First-principles data

DFT (LDA) gives Zn substituting for Ti in AlB2-type TiB2 (P6/mmm) (1 in 8) a DOS near E<sub>F</sub> (about ±0.4 eV) of 0.176 states/eV per atom. r2SCAN+SOC gives the (110) surface of WFe2Al (P4/mmm) (4.0 Å film) an E<sub>vac</sub> − E<sub>F</sub> of 4.55 eV. DFT (LDA) predicts that HgZnS<sub>2</sub> (Pmn2<sub>1</sub>) has a CBM effective mass of 0.05 m_0. DFT-r2SCAN gives the neutral Nb<sub>Sb</sub> defect (4-fold site) in ScNbCo<sub>2</sub>Sb<sub>2</sub> (Pmn2<sub>1</sub>) (24 atoms per supercell) an average displacement of first-nearest-neighbor atoms away from the defect site of -0.139 Å and a max. displacement of host atoms of 0.141 Å. DFT-HSE06 predicts that the Pd<sub>Ni</sub> defect (12-fold site) in Ti<sub>5</sub>Ni<sub>7</sub> (P-3m1) (site fraction 1/21) has a DOS near E<sub>F</sub> (about ±0.4 eV) of 0.790 states/eV per atom. DD-r2SCANH gives the Pb<sub>Si</sub> defect in monoclinic strontium orthosilicate (site fraction 1/4) a calculated maximum gap around the Fermi energy of 5.796 eV and a calculated E<sub>gap</sub> (HOMO-LUMO) of 5.796 eV. DFT-PBEsol predicts that the neutral V<sub>N</sub> defect (site 6 of 8) in In<sub>3</sub>Ga<sub>5</sub>N<sub>8</sub> (Pm) (pure-element reservoirs, 32-atom supercell) has a ΔE<sub>f</sub> of 2.32 eV. DFT-r2SCAN gives the neutral Mg<sub>Pd</sub> defect (site 3 of 5) in MgZr<sub>3</sub>Pd<sub>12</sub> (P4/mmm) (pure-element reservoirs, 32-atom supercell) a ΔE<sub>f</sub> of 1.03 eV. DFT-r2SCAN gives Ge substituting for P in In4N2PAs (P3m1) (1 in 4) a substitution energy E<sub>sub</sub> of 1.49 eV. DFT-HSE06 gives Pt substituting for Ga in chalcopyrite CuGaTe2 (I-42d) (1 in 8) (remark: doubtful) a substitution energy E<sub>sub</sub> of 1.80 eV. DFT-r2SCAN predicts that the N<sub>O</sub> defect (site 3 of 4) in TiSi<sub>3</sub>O<sub>8</sub> (P3) (site fraction 1/24) has a calculated maximum gap around the Fermi energy of 3.394 eV and a calculated E<sub>gap</sub> (HOMO-LUMO) of 0.000 eV. BEEF-vdW gives Ti<sub>4</sub>Ir<sub>3</sub> (P6<sub>3</sub>/m) a DOS near E<sub>F</sub> (about ±0.4 eV) of 0.705 states/eV per atom.